Within RPBE, trigonal CdGeNBi (No. 156) is found to have a density of states within about 0.2 eV of the Fermi energy of 0.151 states/eV per atom and a mean carrier speed at the Fermi energy of 3.195 10⁵ m/s.
Within DFT-PBEsol, rhombohedral NiMgO₂ (No. 166) (-2.4% biaxial strain parallel to (0001)) is found to have a strain perpendicular to the (0001) plane of 1.981 %.
Within DFT-PBEsol, trigonal ZnSiN₂ (No. 156) (+0.5% strain applied along the [0001] axis) is found to have a lowest optical phonon frequency at Γ (imaginary shown as negative) of 162.6 1/cm.
trigonal HfMoP₂ (No. 164) (+1.2% strain applied along the [112̄0] axis) was studied in DFT-r2SCAN, where its density of states within about 0.2 eV of the Fermi energy equals 0.399 states/eV per atom.
orthorhombic CdPbSSe (No. 25) was studied in DFT-PBEsol, where its formation enthalpy equals -0.4 eV/atom.
Within rev-vdW-DF2, tetragonal SnCdO₂ (No. 99) (remark: doubtful: the cell is unstable against strain in DFT) is found to have a C11 of 39.93 GPa, a C12 of 56.32 GPa, a C13 of 13.11 GPa, a C33 of 25.95 GPa and a C44 of -18.57 GPa.
hexagonal HfTa₂N₃ (No. 174) was studied in DFT (LDA), where its volume equals 11 Å^3/atom.
Within PET-OMAD-S (machine-learned potential), luzonite-type Ga₀.₇₅In₀.₂₅P is found to have a B0 of 75 GPa.
Within SevenNet-l3i5 (machine-learned potential), monoclinic GaAlSc₄N₆ (No. 12) is found to have a B0 of 199 GPa.
Within MACE-MPA-0 (machine-learned potential), cubic CdKI₃ (No. 221) is found to have a volume of 43 Å^3/atom.
Within SCAN, cubic ZrO₂ (No. 225) (remark: doubtful) is found to have a lowest optical phonon frequency at Γ (imaginary shown as negative) of 231.7 1/cm.
rock-salt HfN (No. 225) was studied in DFT-r2SCAN, where its crystal density equals 13.93 g/cm^3, its average nearest-neighbor distance ⟨dNN⟩ equals 2.256 Å, its a equals 4.511 Å and its average of the 6 shortest interatomic distances from the N site equals 2.256 Å. In experiments on HfN (Fm-3m), the density is 13840 kg/m³ and a = 4.525 Å (rock-salt).